Simulation summary

Within HSE06, FePdSb [P4/nmm] (spins 90° spiral) is found to have a net magnetic moment of 0.0 μB per atom.
Within GFN1-xTB (tight binding), Al6P4SbAs [C222, #21] is found to have a shear modulus (Hill average) of 29.89 GPa, a Young's modulus (Hill average) of 78.37 GPa, a Poisson's ratio (Hill average) of 0.311, a Vickers hardness (empirical estimate) of 4.514 GPa, a longitudinal speed of sound in a polycrystal of 5.982 km/s and a transverse speed of sound in a polycrystal of 3.134 km/s.
Within PBEsol, CoCu3 [I4/mmm, #139] is found to have a formation energy of 0.2 eV per atom.
FeMnS3 [P21/m, #11] was studied in PBEsol, where its net magnetic moment equals 0.7 μB per atom.
ScGeTe4 [Cmc21, #36] (at 3 gigapascals) was studied in rev-vdW-DF2, where its volume equals 27 Å³ per atom.
Within PET-OMat-S (machine-learned potential), InGa5P6 [Pmm2, #25] (shear strain of +0.75% between the [100] and [010] directions) is found to have an energy relative to the unstrained cell of 0.134 meV/atom and a shear stress of 0.245 GPa.
In4Al3P5Bi2 [R3m, #160] was studied in v2-sregTM, where its density of states within about 0.4 eV of the Fermi level equals 0.309 states/eV per atom.
Within r²SCAN, TaNb6WC4 [P3m1] (+0.5% biaxial strain in the (0001) plane) is found to have a volume of 14 Å³ per atom.
NaHg2GaS4 [I-42m] (+2.25% biaxial strain in the (001) plane, other dimensions held) was studied in LDA, where its hole mass (harmonic mean over directions) equals 0.278 m_e.
V2MoTiN4 [P-6m2, #187] (using the V2MoCrN4 cell parameters) was studied in MACE-MPA-0 (machine-learned potential), where its elastic constant C44 equals 175.4 GPa, its Poisson's ratio (Hill average) equals 0.312, its longitudinal speed of sound in a polycrystal equals 9.837 km/s, its transverse speed of sound in a polycrystal equals 5.139 km/s and its elastic Debye temperature equals 820.9 K.
Ti10Mn8FeMo [I4/mmm, #139] was studied in r²SCAN (remark: doubtful: the cells may be in different spin or electronic states, so their differences needn't come from the stated change), where its volume equals 13 Å³ per atom.
Within MACE-MPA-0 (machine-learned potential), Nb7Co6 mu phase is found to have a formation energy of -0.2 eV per atom.
Within PBEsol, GdVO4 [I41/amd] (+0.5% uniaxial strain along [110]) (remark: doubtful) is found to have a hole mass (harmonic mean over directions) of 5.383 m_e.
Within r²SCAN, WPd3 [Pm-3n, #223] is found to have a density of states within about 0.2 eV of the Fermi level of 0.338 states/eV per atom, a shear modulus (Hill average) of 70.02 GPa, a Young's modulus (Hill average) of 191.6 GPa, an elastic constant C11 of 460.8 GPa, an elastic constant C12 of 131.9 GPa and an elastic constant C44 of 36.16 GPa.
NaCdI3 [R-3, #148] was studied in PET-OMat-S (machine-learned potential), where its volume equals 38 Å³ per atom.
Within r²SCAN, TiRuRhAl [F-43m, #216] is found to have a formation energy of -1.1 eV per atom.
Nb2MoCrN4 [P-6m2] was studied in PBEsol, where its volume equals 10 Å³ per atom.
Within HSE06, Ba2MnP2O8 [C2/m, #12] ((001) in-plane biaxial strain of +0.8%) is found to have a calculated band gap of 3.6 eV.
C16Co3CrNO14 [P21/m, #11] (at 2 gigapascals) was studied in rVV10, where its volume equals 14 Å³ per atom.
Ba2CaTaSe6 [C2/m, #12] was studied in WC (remark: doubtful: it includes the strain energy of another functional's geometry), where its formation energy equals -1.5 eV per atom.
Within HSE06, Ta3NbW2Ag2 [Pmm2] (at 6 GPa) is found to have a calculated band gap of 0.0 eV.
KBaSb [P-62m, #189] was studied in MN12-SX, where its mean electron effective mass equals 0.25 electron masses.
K2MnS2 [Ibam, #72] (+1.5% [100] uniaxial strain) was studied in PBEsol+U, where its net magnetic moment equals 1.0 μB per atom.
Within HISS, V11Co [Immm] (+2.4% uniaxial strain along [001], other dimensions held) is found to have a calculated band gap of 0.0 eV.
Within HSEsol, Ti5Fe4Ni [P4/mmm, #123] is found to have a volume of 12 Å³ per atom.
Sr2CaZr3O9 [Pm] was studied in MACE-MPA-0 (machine-learned potential), where its formation energy equals -3.4 eV per atom.
Within r²SCAN, Sc2AuAl [P4/mmm, #123] is found to have a density of states within about 0.2 eV of the Fermi level of 0.560 states/eV per atom, a mean Fermi velocity of 4.200 10⁵ m/s, a Young's modulus (Hill average) of 81.87 GPa, an elastic constant C11 of 122.9 GPa, an elastic constant C12 of 70.75 GPa and an elastic constant C13 of 89.68 GPa.
NbSn2S3Se3 [R3, #146] (at 2 gigapascals) was studied in optB88-vdW (remark: doubtful: the average over energy may be far from the value at the Fermi level itself, and can even change the other way), where its density of states within about 0.2 eV of the Fermi level equals 0.238 states/eV per atom.
Within r²SCAN, Fe2Se3 [R-3c] is found to have a volume of 16 Å³ per atom.
Within AM05, TaPtNi2 [P4/mmm, #123] is found to have a volume of 13 Å³ per atom.
TeAsBr [C2/m, #12] was studied in r2SCAN+D3(BJ), where its volume equals 29 Å³ per atom.
Within HSE06, Cu2GeAs2 [I-42d, #122] (remark: doubtful: it includes the strain energy of another functional's geometry) is found to have a formation energy of 0.0 eV per atom.